DFT results

Formula & Symmetry & Case & Theory & Remark & Result \\
\hline
α-quartz silica & P3$_2$21, trigonal & F–N defect pair ($\mathrm{F_{i}}$–$\mathrm{N_{O}}$), charge +1, spin 1/2, about C1 symmetry, nucleus: Si with 3 O at 1.58 to 1.59 Å and 1 N at 1.85 Å, 1.85 Å from the atom with the most spin & HSE06 & - & net spin on the atom (in its Voronoi cell) -0.004 electrons; net s spin on the atom (in its PAW sphere) -0.003 electrons; net p spin on the atom (in its PAW sphere) -0.007 electrons; net d spin on the atom (in its PAW sphere) -0.001 electrons \\
the gas-phase dissociative ionization e⁻ + Ge(NH2)4 → Ge(NH2)3⁺ + NH2 + 2 e⁻ & - & - & ωB97M-V//ωB97X-D3(BJ) & not checked against measurements & thermochemical threshold energy at 0 K 9.79 eV \\